DFT results

crystal & space group & case & theory & remark & result \\
\hline
AgY$_2$AsTe$_2$ & No. 119 & - & DFT (PBEsol) & without LO-TO splitting & ω$_{max}$(Γ) 201 1/cm \\
CsRb$_2$Ir$_3$S$_6$ & No. 8 & +2% (001) biaxial strain & PET-MAD-S 1.6+D3(BJ) (machine-learned potential) & - & lowest optical phonon frequency at Γ (imaginary shown as negative) 72.32 1/cm \\
Rb$_2$CdSnCl$_6$ & No. 148 & - & DFT-LDA & - & directional harmonic mean hole mass ⟨1/m$_h$*⟩⁻¹ 0.714 m_e \\
BiSbAs2 & R3m & - & optPBE-vdW & doubtful & mean Fermi speed 4.761 10⁵ m/s \\
BaPdTe$_2$O$_6$ & No. 15 & - & DFT (PBEsol) & - & bulk modulus B$_0$ 41 GPa \\
CsRbTe2 & Pmc21 & +2% biaxial strain in the (001) plane, other dimensions held & DFT (PBEsol) & - & lowest optical phonon frequency at Γ (imaginary shown as negative) 21.55 1/cm \\
rock-salt InSe & Fm-3m & +1.5% biaxial strain in the (001) plane & vdW-DF3-opt2 & - & DOS near E$_F$ (about ±0.2 eV) 0.493 states/eV per atom; mean Fermi speed 8.213 10⁵ m/s \\
MgTiAuZn & F-43m & - & MS2 & - & formation enthalpy -0.35 eV atom⁻¹ \\
HfPdAgAl & No. 216 & - & r2SCAN meta-GGA & - & DOS near E$_F$ (about ±0.2 eV) 0.364 states/eV per atom; mean Fermi speed 5.538 10⁵ m/s; polarization-averaged intraband plasma energy 4.289 eV; mean ρ$_0$ × λ over crystal directions 15.84 10⁻¹⁶ Ω m² \\
SnGeSi$_4$ & No. 156 & uniaxial [0001] strain of +1.6%, laterally clamped & r2SCAN meta-GGA & without LO-TO splitting & ω$_{max}$(Γ) 480 1/cm \\
LaHfNi & P4/nmm & - & HSE06 hybrid DFT & - & DOS near E$_F$ (about ±0.2 eV) 0.665 states/eV per atom \\
Hf$_2$Zr$_2$Se$_5$Te$_3$ & No. 6 & - & r2SCAN+D3(BJ) & - & crystallographic density D$_x$ 6.587 g/cc; average nearest-neighbor distance ⟨d$_{NN}$⟩ 2.725 Å; cell parameter a 6.505 Å; cell length b 3.834 Å; lattice parameter c 13.32 Å; interaxial angle β in the conventional cell 91.50 deg \\